First-principles data

| Compound | Space group | Theory | Result |
|---|---|---|---|
| triclinic C18H12Dy2O14 | P-1 | r2SCAN+rVV10 | hole effective mass at 4° from [1−10] 18 m₀; hole effective mass at 8° from [11−1] 37 m₀ |
| trigonal RhAgBaF6 | P312 | r2SCAN meta-GGA | basal-plane hole effective mass 50 m₀; c-axis hole effective mass 24 m₀ |
| triclinic C13H13NO6 | P-1 | r2SCAN+rVV10 | hole effective mass m_h* at 11° from [010] 1.9 m₀; hole effective mass at 17° from the a* axis 4.7 m₀; valence-band hole effective mass at an angle of 2° to the reciprocal axis c* 32 m₀ |
| triclinic Ti2ON2 | P1 | r2SCAN meta-GGA | hole effective mass at 3° from [101] 0.63 m₀; hole effective mass at 7° from [011] 2.3 m₀; hole effective mass at 7° from [110] 6.4 m₀ |
| hexagonal Mo2WSe6 | P-6m2 | r2SCAN+rVV10 | basal-plane hole effective mass 0.90 m₀; c-axis hole effective mass 7.0 m₀ |
| monoclinic Nb3CuO8 | P21/c | r2SCAN meta-GGA | hole effective mass along [100] 5.4 m₀; m_h* along b 8.2 m₀ |
| Ba2ScAlS5 | Cmc21 | r2SCAN+rVV10 | m_h* along b 1.6 m₀; hole effective mass along [100] 3.2 m₀; c-axis hole effective mass 3.2 m₀ |
| MgZn2Ti3O8 | C2/m | r2SCAN+U | c-axis hole effective mass 5.3 m₀; m_h* along b 7.8 m₀; m_h* normal to the bc plane 22 m₀ |
| trigonal Mn2BiO6 | P-31m | r2SCAN+U | basal-plane hole effective mass 2.2 m₀; c-axis hole effective mass 4.4 m₀ |
| triclinic C9H17NO2 | P-1 | r2SCAN+rVV10 | hole effective mass at 20° from [1−10] 5.2 m₀; hole effective mass m_h* at 19° from [010] 11 m₀ |
| tetragonal Cd2La2AsPO2 | P4mm | r2SCAN meta-GGA | basal-plane hole effective mass 0.35 m₀; c-axis hole effective mass 1.7 m₀ |
| tetragonal PaNdN2Se | I4mm | r2SCAN meta-GGA | basal-plane hole effective mass 0.54 m₀ |